Computed values

Formula	Symmetry	System	Method	Result
trigonal barium magnesium hydride (Ba2MgH6)	P-3m1	-	HSE06 hybrid DFT	volume 14.0 Å³ per atom
(1 0 0) tetragonal Ca-Zn-Al compound CaZn3Al surface	I4mm	d_slab = 6.2 Å	DFT-LDA	density of states within about 0.2 eV of the Fermi level 0.650 states/eV per atom
monoclinic nickel arsenide (Ni5As)	C2/m	-	r2SCAN meta-GGA	density of states within about 0.4 eV of the Fermi level 1.231 states/eV per atom
hexagonal cadmium zinc sulfide (Cd2ZnS3)	P6_3mc	(10-10) surface, d_slab = 3.5 Å	r2SCAN meta-GGA	theoretical band gap 2.49 eV